Task: estimate the r²SCAN result for rhombohedral monocalcium ferrite (CaFe2O4) in R3m.
Answer: cell volume per atom 12 Å³/atom

Task: estimate the r²SCAN result for cubic intermetallic Ni2TaAl in Fm-3m.
Answer: cell volume per atom 13 Å³/atom